With r²SCAN, we obtain for SrGaAlS4 (P4/nbm) a minimum optical phonon frequency ω_min at the Γ point (imaginary modes negative) of 58.72 cm^-1, a mean κ_lat (T = 300 K) of 3.976 W/m-K, a phonon thermal conductivity perpendicular to the c-axis at room temperature of 2.212 W/m-K, a c-axis phonon thermal conductivity κph at room temperature of 7.505 W/m-K and an average lattice thermal conductivity of the isotopically pure crystal at room temperature of 4.008 W/m-K. Calculations on ordered Cd0.2Zn0.8O (R3m) with GGA-PBEsol yield a minimum optical phonon frequency ω_min at the Γ point (imaginary modes negative) of 36.99 cm^-1.